When the point defect N_O in monoclinic HfO₂ (threefold O site, charge +4, 1 unpaired electron, N relaxed off the site, like an interstitial beside a vacancy, no free-carrier scattering, averaged over directions) is calculated with HSE06 (partly with r2SCAN force constants) + T-matrix and Boltzmann transport (remark: the same calculation in r2SCAN missed its lab check on dopants that give free carriers; the defect's scattering is probably a little low; leaves out scattering by the defect's spin or reorientation; the host's anharmonic force constants fit less well than usual), the defect concentration at which κ_latt(300 K) is 10% below its defect-free value is 2.5e+19 cm^-3 and the defect concentration at which κ_latt(300 K) is 50% below its defect-free value is 3.7e+20 cm^-3.

When the point defect Cᵢ in wurtzite ZnO (space group P6₃mc, #186) (charge +1, 1 unpaired electron, no free-carrier scattering, averaged over directions) is calculated with PBEsol (partly with r2SCAN force constants) + T-matrix and Boltzmann transport (remark: the same calculation in r2SCAN missed its lab check on dopants that give free carriers; the defect's scattering is probably a little low; leaves out scattering by the defect's spin or reorientation; from a small supercell, whose images affect the defect strongly; rough, as an atom is too loosely held to be harmonic), the defect concentration at which κ_latt(300 K) is 10% below its defect-free value is 1.3e+19 cm^-3 and the defect concentration at which κ_latt(300 K) is 50% below its defect-free value is 2.2e+20 cm^-3.

We ran r2SCAN + T-matrix and Boltzmann transport on interstitial As in 4H-SiC (space group P63mc) (4H polytype, neutral, 1 unpaired electron, averaged over directions) (remark: this method missed its lab check; leaves out scattering by the defect's spin or reorientation) and found that its defect concentration at which κ_latt(300 K) is 10% below its defect-free value is 1.5e+18 cm^-3 and its defect concentration at which κ_latt(300 K) is 50% below its defect-free value is 3.1e+19 cm^-3.

We ran r2SCAN + T-matrix and Boltzmann transport on the point defect P_O in bixbyite In₂O₃ (charge +3, P relaxed off the site, like an interstitial beside a vacancy, no free-carrier scattering) (remark: this method missed its lab check on dopants that give free carriers; the defect's scattering is probably a little low) and found that its defect concentration at which κ_latt(300 K) is 10% below its defect-free value is 7.7e+18 cm^-3 and its defect concentration at which κ_latt(300 K) is 50% below its defect-free value is 1.5e+20 cm^-3.

We ran HSE06 (partly with r2SCAN force constants) + T-matrix and Boltzmann transport on the point defect Pd_Mg in periclase (MgO) (charge +2, no free-carrier scattering) (remark: the same calculation in r2SCAN missed its lab check on dopants that give free carriers; the defect's scattering is probably a little low) and found that its defect concentration at which κ_latt(300 K) is 10% below its defect-free value is 2.8e+19 cm^-3 and its defect concentration at which κ_latt(300 K) is 50% below its defect-free value is 4e+20 cm^-3.

We ran HSE06 (partly with r2SCAN force constants) + T-matrix and Boltzmann transport on Mo on C's site in C (space group Fd-3m) (charge +2, Mo relaxed off the site, no free-carrier scattering) (remark: the same calculation in r2SCAN missed its lab check on dopants that give free carriers; from a small supercell, whose images affect the defect strongly) and found that its defect concentration at which κ_latt(300 K) is 10% below its defect-free value is 8.3e+17 cm^-3 and its defect concentration at which κ_latt(300 K) is 50% below its defect-free value is 1.2e+19 cm^-3.

When the point defect Ta_Zn in rhombohedral ZnInGaO₄ (space group R3m, #160) (ordered model, charge +3, no free-carrier scattering, averaged over directions) is calculated with r2SCAN + T-matrix and Boltzmann transport (remark: this method missed its lab check on dopants that give free carriers; the defect's scattering is probably a little low; the real, disordered material conducts heat much less well), the defect concentration at which κ_latt(300 K) is 50% below its defect-free value is 3.3e+20 cm^-3.